r2SCAN predicts that In<sub>4</sub>Sb<sub>2</sub>S<sub>9</sub> (P-3c1) has a one-dimensional r.m.s. amplitude of vibration of indium atoms at 0 K of 0.043 angstrom, a one-dimensional r.m.s. amplitude of vibration of antimony atoms at 0 K of 0.044 angstrom and a one-dimensional r.m.s. amplitude of vibration of sulfur atoms at 0 K of 0.056 angstrom.
r²SCAN+U gives NiSO<sub>4</sub> (Pmn2<sub>1</sub>) a one-dimensional r.m.s. amplitude of vibration of nickel atoms at 0 K of 0.042 angstrom, a one-dimensional r.m.s. amplitude of vibration of sulfur atoms at 0 K of 0.039 angstrom and a one-dimensional r.m.s. amplitude of vibration of oxygen atoms at 0 K of 0.056 angstrom.